Simulation summary

Compound; System; Functional; Remark; ¹⁷O QCC (C_Q) [MHz]; EFG tensor asymmetry
a-InGaZnO4 obtained at a quenching rate of 270 K ps⁻¹; "O atom (bonded to 1 In and 2 Ga; 2.53 Å from the defect) at an O vacancy holding one H (charge +1; as H on metal; the missing O was bonded to 1 In, 1 Ga and 1 Zn; nearest metals Ga at 2.0 Å, In at 2.1 Å, Zn at 2.7 Å, In at 3.1 Å and Ga at 3.4 Å)"; r2SCAN; "such values missed their lab check; a learned potential made the glass; the sign means little, as η is near 1"; 5.32; 0.97